First-principles data

r2SCAN on HSE06 geometries gives an aluminum-on-silicon substitution neighboring a fluorine interstitial defect in α-quartz SiO2 (charge +1, spin 1/2, about C1 symmetry) (remark: a lower, rearranged state exists; HSE06, which gave the structure, may spread the hole too far) a sum of Al atomic spin populations of -0.01 electrons, a sum of F atomic spin populations of 0.00 electrons, a sum of O atomic spin populations of 1.03 electrons and a sum of Si atomic spin populations of -0.02 electrons.